We ran DFT-PBEsol on TaNi<sub>3</sub>GeSi<sub>3</sub> (Pm) (biaxial ε<sub>∥</sub> = -0.75%, (001) plane) and found that its density of states within about 0.2 eV of the Fermi level is 0.405 states/eV per atom, its energy relative to the unstrained cell is 1.095 meV/atom and its mean in-plane stress, positive in tension is -1.692 GPa.
When tetragonal Cs<sub>2</sub>AgF<sub>4</sub> is calculated with MS2 (remark: doubtful: a missing or small moment may come from starting with too little spin, or none), the density of states within about 0.2 eV of the Fermi level is 0.473 states/eV per atom.
When PtNi<sub>2</sub> (I4/mmm) is calculated with LAK, the density of states within about 0.2 eV of the Fermi level is 0.965 states/eV per atom, the mean Fermi velocity is 3.898 10⁵ m/s, the spin polarisation near the Fermi level is -68.10 % and the largest spin moment on one atom is 0.881 μB.
When MoN (F-43m) is calculated with DFT-r2SCAN, the density of states within about 0.2 eV of the Fermi level is 1.052 states/eV per atom, the mean Fermi velocity is 3.794 10⁵ m/s and the energy relative to the WC type structure is 283.7 meV/atom.
When Hf<sub>4</sub>ZrC<sub>2</sub>N<sub>3</sub> (Imm2) is calculated with DFT-PBEsol, the density of states within about 0.2 eV of the Fermi level is 0.271 states/eV per atom.
We ran DFT-PBEsol on RuSi<sub>2</sub> (Fm-3m) and found that its density of states within about 0.2 eV of the Fermi level is 0.734 states/eV per atom and its mean Fermi velocity is 5.722 10⁵ m/s.
When CoNi<sub>2</sub>Si<sub>6</sub> (Immm) (biaxial ε<sub>∥</sub> = -0.5%, (001) plane) is calculated with DFT (LDA), the density of states within about 0.2 eV of the Fermi level is 0.139 states/eV per atom, the energy relative to the unstrained cell is 0.732 meV/atom and the mean in-plane stress, positive in tension is -1.746 GPa.
When Pb<sub>2</sub>BiTaO<sub>6</sub> (P4/mmm) is calculated with DFT-r2SCAN, the density of states within about 0.2 eV of the Fermi level is 0.182 states/eV per atom.
When AgAu<sub>2</sub>In (F-43m) is calculated with DFT-PBEsol, the density of states within about 0.2 eV of the Fermi level is 0.273 states/eV per atom and the mean Fermi velocity is 13.10 10⁵ m/s.
When PtNi<sub>3</sub>Si<sub>4</sub> (Pm) is calculated with DFT (LDA), the density of states within about 0.2 eV of the Fermi level is 0.271 states/eV per atom.
We ran DFT-PBEsol on Ba<sub>2</sub>MnFeO<sub>6</sub> (P4/mmm) ([100] axis strained uniaxially by -2.4%) and found that its density of states within about 0.2 eV of the Fermi level is 0.354 states/eV per atom, its spin polarisation near the Fermi level is 57.73 %, its energy relative to the unstrained cell is 4.678 meV/atom and its uniaxial stress, positive in tension is -5.081 GPa.
We ran DFT (LDA) on GaVTe4 (P-6m2) and found that its density of states within about 0.2 eV of the Fermi level is 0.902 states/eV per atom, its spin polarisation near the Fermi level is -17.20 % and its largest spin moment on one atom is 0.420 μB.
We ran LAK on Mo<sub>3</sub>Ir (Pmm2) (lattice parameters set to Ru<sub>3</sub>Ir values) and found that its density of states within about 0.2 eV of the Fermi level is 0.913 states/eV per atom.
When ZrMoS<sub>4</sub> (P-6m2) ([11-20] axis strained uniaxially by -1.5%) is calculated with RPBE (remark: doubtful), the density of states within about 0.2 eV of the Fermi level is 0.153 states/eV per atom.
When IrCoNi2Si4 (Pm) (+2.4% biaxial strain in the (001) plane) is calculated with SCAN, the density of states within about 0.2 eV of the Fermi level is 0.316 states/eV per atom.
We ran DFT-PBEsol on TaSiC<sub>2</sub> (P3m1) (biaxial ε<sub>∥</sub> = +0.75%, (0001) plane) and found that its density of states within about 0.2 eV of the Fermi level is 0.209 states/eV per atom.